{"formula": "TiHfSi3Ge", "sg": "Cm, no. 8", "xc": "DFT-r2SCAN", "lattice constant a [Å]": 7.239, "lattice constant b [Å]": 7.250, "lattice constant c [Å]": 7.369}
{"formula": "TiPS3", "sg": "R-3, no. 148", "xc": "PBE+D3(BJ)", "lattice constant a [Å]": 5.870, "lattice constant c [Å]": 18.21, "density [g/cm³]": 3.208, "mean distance to the nearest neighbour [Å]": 2.149, "mean spacing of the layers [Å]": 6.071}
{"formula": "NiSbSe4", "sg": "P2/m, no. 10", "xc": "DFT-PBEsol", "lattice constant a [Å]": 5.132, "lattice constant b [Å]": 3.725, "lattice constant c [Å]": 6.517}
{"formula": "manganese(II) pyrovanadate", "sg": "C2/m, no. 12", "case": "Zr_V defect, 1/6 substitution", "xc": "DFT-PBEsol", "lattice constant a [Å]": 6.313, "lattice constant b [Å]": 8.599, "lattice constant c [Å]": 5.089, "mean distance from the doped site to its 4 nearest neighbours [Å]": 1.970, "change in volume per atom [%]": 2.284}
{"formula": "willemite-II Si3N4", "sg": "I-43d", "xc": "DFT-PBEsol", "lattice constant a [Å]": 6.458}
{"formula": "fcc iridium", "xc": "DFT-PBEsol", "lattice constant a [Å]": 3.830, "density [g/cm³]": 22.73, "mean distance to the nearest neighbour [Å]": 2.708, "mean distance from Ir to its 12 nearest neighbours [Å]": 2.708, "experiment": "a = 3.831 Å (fcc, 293 K), density 22.65 g/cm³ (fcc, 0 K)"}
{"formula": "MoSi2-type Al2Fe", "sg": "I4/mmm, no. 139", "case": "Ag_Fe defect, 20% Ag-doped", "xc": "DFT-PBEsol", "lattice constant a [Å]": 3.081, "lattice constant c [Å]": 8.328, "mean distance from the doped site to its 8 nearest neighbours [Å]": 2.635, "change in volume per atom [%]": 5.673}
{"formula": "TiSi4C5", "sg": "R3m, no. 160", "case": "N_C defect (site 2 of 5), 1/20 substitution", "xc": "DFT-PBE", "lattice constant a [Å]": 3.129, "lattice constant c [Å]": 38.91, "mean distance from the doped site to its 4 nearest neighbours [Å]": 1.947, "change in volume per atom [%]": -0.337}
{"formula": "Ga2Al2As3Sb", "sg": "C2", "case": "Si substituting for As (site 1 of 2), 1 in 12", "xc": "DFT-PBEsol", "lattice constant a [Å]": 12.99, "lattice constant b [Å]": 5.766, "lattice constant c [Å]": 5.767, "mean distance from the doped site to its 4 nearest neighbours [Å]": 2.422, "change in volume per atom [%]": -0.131}
{"formula": "cubic perovskite CaSnO3", "sg": "Pm-3m", "case": "Sc substituting for Ca, 1 in 8", "xc": "DFT-PBE", "lattice constant a [Å]": 4.073, "mean distance from the doped site to its 12 nearest neighbours [Å]": 2.811, "change in volume per atom [%]": 0.683}
{"formula": "α-cristobalite germanium oxide", "xc": "DFT-r2SCAN", "lattice constant a [Å]": 4.981, "lattice constant c [Å]": 7.101, "density [g/cm³]": 3.944, "mean distance to the nearest neighbour [Å]": 1.749, "shortest distance between two atoms [Å]": 1.749, "experiment": "a = 4.99, c = 7.06 Å (α-cristobalite type); GeO2 (phase not stated): density 4.228 g/cm³ (298 K)"}
{"formula": "ScTaMo4", "sg": "F-43m", "case": "Pb substituting for Ta, 1 in 4", "xc": "DFT-PBE", "lattice constant a [Å]": 7.529, "mean distance from the doped site to its 16 nearest neighbours [Å]": 3.187, "change in volume per atom [%]": 1.131}
{"formula": "Hf3W3Al2C4", "sg": "P3m1", "case": "Y substituting for Hf (site 2 of 3), 1 in 12", "xc": "DFT-PBEsol", "remark": "doubtful: the cells may differ in a second way, such as a distortion that only some of them made, so their differences needn't come from the stated change", "lattice constant a [Å]": 3.139, "lattice constant c [Å]": 19.09, "mean distance from the doped site to its 3 nearest neighbours [Å]": 2.376, "change in volume per atom [%]": 1.103}
{"formula": "Ni2CoFe2", "sg": "I4mm, no. 107", "case": "Al_Fe defect (next to 8 Fe and 4 Ni), 25% Al-doped", "xc": "DFT-PBEsol", "lattice constant a [Å]": 2.491, "lattice constant c [Å]": 17.48, "mean distance from the doped site to its 12 nearest neighbours [Å]": 2.509, "change in volume per atom [%]": 1.630}
{"formula": "SnSi3O8", "sg": "C2, no. 5", "case": "Ga_Si defect (site 2 of 2), 1/6 substitution", "xc": "DFT-PBEsol", "lattice constant a [Å]": 7.324, "lattice constant b [Å]": 7.272, "lattice constant c [Å]": 7.209, "mean distance from the doped site to its 4 nearest neighbours [Å]": 1.815, "change in volume per atom [%]": 2.411}
{"formula": "RuTiSr2O6", "sg": "P4/mmm, no. 123", "xc": "DFT-PBE", "lattice constant a [Å]": 5.610, "lattice constant c [Å]": 3.887}